When the reaction of Ta(OH)2I3 with H2O to form Ta(OH)3I2 and HI in the gas phase is calculated with CCSD(T)//ωB97X-D3(BJ) (remark: the same calculation in ωB97M-V missed its lab check on transition metals' reaction enthalpies), the reaction enthalpy at 298 K is -5.6 kJ/mol.
When an O atom (neighbours Zn at 1.90 Å (which has 4 O), In at 2.05 Å (5 O), In at 2.08 Å (6 O)) in In-Ga-Zn oxide (amorphous, 3:1:2 metal atomic ratio) (defect-free quenched configuration #7, spectral broadening 1 eV, measured ZnO peak used as the energy calibration standard) is calculated with LAK with a full core hole on r2SCAN geometries (remark: such values missed their lab check; a learned potential made the glass), the onset of the O K-edge absorption (where the cross-section reaches 0.25 Mb) is 531.08 eV, the centroid of the O K-edge absorption (over 528 to 548 eV) is 538.28 eV, the peak energy of the O K-edge absorption (1st of 2 peaks) is 535.2 eV and the peak energy of the O K-edge absorption (2nd of 2 peaks) is 543.8 eV.